DFT results

Q: What does r²SCAN+rVV10 give for a single Ti atom adsorbed at an A-type, square-microfaceted step of Cu(111) (remark: this method missed its lab check on metal adatoms; one such structure, met by chance)?
A: The atomic adsorption energy with respect to the isolated atom, once incorporated into or reconstructing the surface is -4.264 eV.